| Formula | Symmetry | Functional | Result |
|---|---|---|---|
| LiCd2InSe4 | Cm | r2SCAN+SOC | valence split off energy 0.35 eV; valence spin splitting 7 meV; valence spin splitting coefficient α 0.34 eV Å; conduction spin splitting 0.00 meV |
| Cd4Se3S | Pmn21 | r2SCAN+SOC | valence split off energy 0.28 eV; valence spin splitting 0.00 meV; conduction spin splitting 0.00 meV |
| NaAu3HfTe4 | P-43m | r2SCAN+SOC | valence split off energy 0.17 eV; valence spin splitting 0.00 meV; conduction spin splitting 0.00 meV |
| SiO2 | I-43m | r2SCAN+SOC | valence split off energy 0.016 eV; valence spin splitting 0.00 meV; conduction spin splitting 0.00 meV |
| CsLuS2 | R-3m | r2SCAN+SOC | valence split off energy 0.12 eV; valence spin splitting 0.00 meV; valence spin splitting coefficient α 0.00 eV Å; conduction spin splitting 0.00 meV; conduction spin splitting coefficient α 0.00 eV Å |
| stannite-type CuZn2GaSe4 | - | r2SCAN+SOC | valence split off energy 0.16 eV; valence spin splitting 1 meV; valence spin splitting coefficient α 0.10 eV Å; conduction spin splitting 0.00 meV |
| zirconium ruthenium palladium antimonide Zr2RuPdSb2 | I-42d | r2SCAN+SOC | valence split off energy 0.15 eV; valence spin splitting 0.00 meV; conduction spin splitting 0.00 meV |
| RaSr2O3 | P-3m1 | r2SCAN+SOC | valence split off energy 0.35 eV; valence spin splitting 0.00 meV; valence spin splitting coefficient α 0.00 eV Å; conduction spin splitting 0.00 meV; conduction spin splitting coefficient α 0.00 eV Å |
| indium tin oxide In2Sn2O7 | Fd-3m | r2SCAN+SOC | valence split off energy 0.023 eV; valence spin splitting 0.00 meV; valence spin splitting coefficient α 0.00 eV Å; conduction spin splitting 0.00 meV; conduction spin splitting coefficient α 0.00 eV Å |
| rubidium potassium chloride RbKCl2 | R-3m | r2SCAN+SOC | valence split off energy 0.13 eV; valence spin splitting 0.00 meV; valence spin splitting coefficient α 0.00 eV Å; conduction spin splitting 0.00 meV; conduction spin splitting coefficient α 0.00 eV Å |
| calcium cerium zirconium arsenide Ca2CeZrAs4 | P2/m | r2SCAN+SOC | valence split off energy 0.095 eV; valence spin splitting 0.00 meV; valence spin splitting coefficient α 0.00 eV Å; conduction spin splitting 0.00 meV; conduction spin splitting coefficient α 0.00 eV Å |
| lithium radium arsenide LiRaAs | P63/mmc | r2SCAN+SOC | valence split off energy 0.35 eV; valence spin splitting 0.00 meV; valence spin splitting coefficient α 0.00 eV Å; conduction spin splitting 0.00 meV; conduction spin splitting coefficient α 0.00 eV Å |